DFT results

Ti₂Mo₂Ru (I4/mmm, #139), ε_[100] = +2.4%, uniaxial by r²SCAN => volume per atom 15.4 Å³/atom
2H-SrNiO₃, P = 6 GPa by rev-vdW-DF2 => m_h* (harmonic average over directions) 3.257 m_e